{"compound": "Na2PtC2", "space_group": "P-3m1", "method": "PBE0", "computed widest gap near the Fermi level [eV]": 1.694, "computed gap between filled and empty levels [eV]": 1.694}
{"compound": "Mo2S2SeTe", "space_group": "P3m1", "system": "neutral Se vacancy, 24-atom cell, from the pure elements", "method": "rev-vdW-DF2", "defect formation energy [eV]": 3.0}
{"compound": "IrNi2Cu(1 1 0) surface", "space_group": "Pmmm", "system": "4.2 Å film", "method": "PBEsol", "surface energy [J/m2]": 2.2}
{"compound": "Y3Si2I(11-20) surface", "space_group": "P-3m1", "system": "4.1 Å film", "method": "PBE", "computed band gap [eV]": 0.4}
{"compound": "CaPbZr2O6", "space_group": "Pmm2", "method": "r2SCAN", "remark": "doubtful", "mean electron mass [m_e]": 0.86}
{"compound": "HfZrTi2Si3Ge", "space_group": "Pm", "method": "r2SCAN", "density [g/cm³]": 6.620, "mean distance to the nearest neighbour [Å]": 2.560, "lattice constant a [Å]": 5.168, "lattice constant b [Å]": 3.732, "lattice constant c [Å]": 6.796, "β of the conventional cell [°]": 91.03}
{"compound": "thortveitite (scandium disilicate)", "space_group": "C2/m", "system": "(1 1 0) surface plane, 5.1 Å film", "method": "LDA", "remark": "doubtful: it includes the strain energy of another functional's geometry", "surface energy [J/m2]": 1.4}
{"compound": "TiPtSi2", "space_group": "P21/m", "system": "(010) surface, 3.7 Å film", "method": "PBEsol", "work function [eV]": 4.6}
{"compound": "MnFe3Pt5Ni7", "space_group": "P2", "method": "PBEsol", "volume [Å³/atom]": 12}
{"compound": "nickel gallium sulfide", "space_group": "C2/m", "system": "neutral vacancy on the gallium sublattice, 28-atom cell, from the pure elements", "method": "LDA", "remark": "doubtful: it includes the strain energy of another functional's geometry", "defect formation energy [eV]": 2.3}
{"compound": "Ta3Nb4VC2N6", "space_group": "Cm", "method": "r²SCAN+SOC", "remark": "doubtful: it includes the strain energy of another functional's geometry", "energy of formation [eV/atom]": -1.1}
{"compound": "CuSb2AlTe5", "space_group": "P3m1", "system": "neutral aluminum-on-copper antisite, 36-atom cell, from the pure elements", "method": "PBE+D3(BJ)", "defect formation energy [eV]": -0.5}
{"compound": "TaWS4", "space_group": "P-6m2", "system": "substitutional chlorine impurity at the sulfur site (next to 3 Ta), 25% Cl", "method": "PBE+D3(BJ)", "lattice constant a [Å]": 3.191, "lattice constant c [Å]": 12.30, "mean distance from the doped site to its 3 nearest neighbours [Å]": 2.515, "change in volume per atom [%]": -0.080}
{"compound": "TaFeP(0 0 1) surface", "space_group": "Pnma", "system": "6.9 Å film", "method": "PBEsol", "remark": "doubtful", "density of states within about 0.2 eV of the Fermi level [states/eV per atom]": 0.907}
{"compound": "Fe3CoPtNi", "space_group": "Amm2", "system": "(010) surface, 5.6 Å film", "method": "PBE", "mean distance to the nearest neighbour [Å]": 2.502, "distance between the film's outermost nuclei [Å]": 3.800, "shortest distance between two atoms [Å]": 2.441}
{"compound": "NiCu(1 1 0) surface", "space_group": "P4/nmm", "system": "3.5 Å film", "method": "PBEsol", "surface energy [J/m2]": 2.2}
{"compound": "SnSi2Ge3", "space_group": "I-4m2", "method": "HSE06@PBE", "computed smallest direct gap [eV]": 0.758}
{"compound": "SrIn2Al2(1 0 0) surface", "space_group": "Imm2", "system": "7.1 Å film", "method": "r²SCAN+rVV10", "remark": "doubtful: it includes the strain energy of another functional's geometry", "surface energy [J/m2]": 0.8}
{"compound": "lithium iron arsenide(1 0 0) surface", "space_group": "P4/nmm", "system": "7.5 Å film", "method": "PBEsol", "remark": "doubtful", "density of states within about 0.2 eV of the Fermi level [states/eV per atom]": 1.084}
{"compound": "Bi6Te5Se", "space_group": "P3m1", "method": "r²SCAN+D3(BJ)", "computed band gap [eV]": 0.2}
{"compound": "zinc-blende cadmium sulphide", "space_group": "F-43m", "method": "PET-OMAD-S+D3(BJ) (machine-learned potential)", "longitudinal speed of sound in a polycrystal [km/s]": 4.136, "transverse speed of sound in a polycrystal [km/s]": 1.761, "elastic Debye temperature [K]": 205.3, "measured": "CdS (P63mc): longitudinal speed of sound = 4.5 km/s (single crystal, 300 K, piezoelectrically active mode), Debye temperature = 219 K; CdS (hexagonal, point group 6mm, P63mc): transverse speed of sound = 1800 m/s (single crystal, shear mode)"}
{"compound": "CsCdBr3", "space_group": "P63/mmc", "system": "(10-10) surface, 6.6 Å film", "method": "SevenNet-l3i5+D3(BJ) (machine-learned potential)", "surface energy [J/m2]": 0.1}
{"compound": "NbW2", "space_group": "Fmmm", "system": "(010) surface, 6.8 Å film", "method": "PBE", "surface energy [J/m2]": 3.0}
{"compound": "beta-sodium tetrahydroborate", "space_group": "P42/nmc", "system": "neutral vacancy on the hydrogen sublattice, 24-atom cell", "method": "PBEsol", "net spin moment of the cell [μB]": 1, "largest spin moment on one atom [μB]": 0.093}